Q: What does PBEsol (partly with r2SCAN force constants) + T-matrix and Boltzmann transport give for In_C in β-SiC (1 × 10^20 defects per cm^3, each with charge +1 and 2 unpaired electrons, no phonon scattering by free carriers) (remark: the same calculation in r2SCAN missed its lab check on dopants that give free carriers; leaves out scattering by the defect's spin or reorientation; may not be converged in the phonon mesh; rough, as its electronic state depends on the k-points)?
A: The phonon thermal conductivity at room temperature with the defect's mass mismatch but unchanged force constants is 182 W/mK.

Task: estimate the r²SCAN result for the 11 O atoms (those within 4 Å of the defect) at interstitial H (charge -1; as H on metal; nearest metals Zn at 1.7 Å, In at 2.0 Å, Zn at 2.8 Å, In at 3.3 Å and Zn at 3.4 Å) in amorphous In-Ga-Zn oxide (In:Ga:Zn = 1:1:4) (remark: not checked against measurements; a learned potential made the glass; usually not the lowest form at this charge; without the cell's charged background, about 0.2 eV higher per unit of positive charge).
Answer: initial-state ⟨EB(defect) − EB(no defect)⟩ for the O 1s level of the same atoms -0.15 eV

Task: estimate the r2SCAN-D4/SMD//B3LYP-D4 result for the aqueous cleavage of the Si-N bond of Si(NHSiH3)(NH2)2-NH2 (a cluster model of silicon nitride) by H3PO4 (3 further explicit waters, etchant at 1 mol/L, associative path) (remark: this method missed its lab check).
Answer: ΔG of adduct intermediate IM4 with respect to the separate reactants at 25 °C -68.1 kJ/mol and Gibbs free energy at 25 °C of adduct intermediate Int5 referenced to the infinitely separated reactants -110.0 kJ/mol

Task: estimate the RPBE-D3//r2SCAN+rVV10 result for acetic acid adsorbed on Ge(111), with one Cl on each top Ge atom (not dissociated, surface concentration 0.80E14 cm-2) (remark: not checked against measurements).
Answer: adsorption energy (negative if bound) -0.21 eV